formula; space group; method; mass density [g/cm^3]; energy relative to the most stable decomposition products [meV/atom]; cohesive energy per atom [eV per atom]; experiment
monoclinic InSbBr6; C2; r²SCAN+rVV10; 4.60; 15; 2.61; -
Al2SiTe; I-42d; r2SCAN; 3.29; 37; 3.73; -
cubic TiO2; Fd-3m; r2SCAN; 1.83; 137; 6.64; "TiO2 (phase not stated): cohesive energy 456 kcal/mol (total bonding energy per mole of formula units); TiO2 (rutile, P42/mnm): density 4.26 g/cm³ (white pigment)"
monoclinic ordered CuInTe0.5S1.5; C2; r2SCAN; 5.19; 29; 3.50; -